Simulation summary

Compound & Theory & Remark & Enthalpy of formation [eV per atom] & experiment \\
\hline
cubic K2ReCl6 & DFT-r2SCAN & not the ground state & -1.55 & formation enthalpy -1333 kJ/mol \\